DFT results

orthorhombic calcium platinum phosphide (Ca3PtP2) (Pnma) by HSE06, harmonic -> HSE06 Pt-projected mean phonon frequency 80 cm⁻¹